Calculations on Cu3GaTe4 in I-42m (temperature: 300, grain: 20) with r2SCAN+rVV10 (remark: without scattering by electrons; metallic, and in good metals electrons carry most of the heat; the lattice part leaves out scattering by electrons, so may be too high) yield a lattice thermal conductivity in its best direction at 300 K by the Boltzmann equation in r2SCAN of 12.70 W/(m K), a mean lattice thermal conductivity with one isotope of each element at 300 K by the Boltzmann equation in r2SCAN of 12.83 W/(m K), a lattice thermal conductivity along a at 300 K by the Boltzmann equation in r2SCAN of 12.70 W/(m K), a lattice thermal conductivity along b at 300 K by the Boltzmann equation in r2SCAN of 12.70 W/(m K) and a lattice thermal conductivity along c at 300 K by the Boltzmann equation in r2SCAN of 12.33 W/(m K).
Calculations on Sr6ZrO8 in Fm-3m with r2SCAN yield a lattice thermal conductivity in its best direction at 300 K by the Boltzmann equation in r2SCAN of 4.79 W/(m K).
Calculations on Cs3BS3 in P2_1/c, monoclinic with r2SCAN yield a lattice thermal conductivity in its best direction at 300 K by the Boltzmann equation in r2SCAN of 0.39 W/(m K).
With r2SCAN, we obtain for LuAuO2 in P6_3/mmc, hexagonal a lattice thermal conductivity in its best direction at 300 K by the Boltzmann equation in r2SCAN of 10.46 W/(m K) and a rise in the lattice thermal conductivity in r2SCAN at 300 K with one isotope of each element of 0.15 %.
With r2SCAN, we obtain for Mg2CdZn2S5 in Cmc2_1, orthorhombic (temperature: 300, grain: 20) a lattice thermal conductivity in its best direction at 300 K by the Boltzmann equation in r2SCAN of 9.23 W/(m K), a mean lattice thermal conductivity with one isotope of each element at 300 K by the Boltzmann equation in r2SCAN of 7.84 W/(m K), a share of the heat-carrying phonons' scattering that is by four-phonon collisions at 300 K by the Boltzmann equation in r2SCAN of 9.9 %, a free path beyond which half of the heat is carried at 300 K by the Boltzmann equation in r2SCAN of 196.5 nm, a lattice thermal conductivity along a at 300 K by the Boltzmann equation in r2SCAN of 6.23 W/(m K) and a lattice thermal conductivity along b at 300 K by the Boltzmann equation in r2SCAN of 7.51 W/(m K).
With r2SCAN, we obtain for TiMoN2 in P6_3/mmc, hexagonal (temperature: 300) (remark: without scattering by electrons; metallic, and in good metals electrons carry most of the heat; the lattice part leaves out scattering by electrons, so may be too high) a lattice thermal conductivity in its best direction at 300 K by the Boltzmann equation in r2SCAN of 7.79 W/(m K), a mean lattice thermal conductivity with one isotope of each element at 300 K by the Boltzmann equation in r2SCAN of 7.57 W/(m K), a lattice thermal conductivity along a at 300 K by the Boltzmann equation in r2SCAN of 7.79 W/(m K), a lattice thermal conductivity along b at 300 K by the Boltzmann equation in r2SCAN of 7.79 W/(m K) and a lattice thermal conductivity along c at 300 K by the Boltzmann equation in r2SCAN of 5.57 W/(m K).
Calculations on Pb2MgO5 in Cmcm, orthorhombic with r2SCAN yield a lattice thermal conductivity in its best direction at 300 K by the Boltzmann equation in r2SCAN of 6.07 W/(m K).
With r2SCAN+rVV10, we obtain for cubic spinel AgIn5S8 in F-43m, cubic a lattice thermal conductivity in its best direction at 300 K by the Boltzmann equation in r2SCAN of 2.45 W/(m K) and a share of the lattice thermal conductivity in r2SCAN with dispersion forces at 300 K that is left in grains of 50 nm of 49.1 %.
With r2SCAN, we obtain for zircon-type ScAsO4 in I4_1/amd, tetragonal a lattice thermal conductivity in its best direction at 300 K by the Boltzmann equation in r2SCAN of 11.92 W/(m K).
With r2SCAN, we obtain for Cu2SiTe3 in Cc, monoclinic a lattice thermal conductivity in its best direction at 300 K by the Boltzmann equation in r2SCAN of 6.52 W/(m K).
With r2SCAN, we obtain for Sr3Co(CN)3 in P6_3/m, hexagonal a lattice thermal conductivity in its best direction at 300 K by the Boltzmann equation in r2SCAN of 3.26 W/(m K).
Calculations on Al8BiP7 in F-43m, cubic with r2SCAN yield a lattice thermal conductivity in its best direction at 300 K by the Boltzmann equation in r2SCAN of 33.14 W/(m K).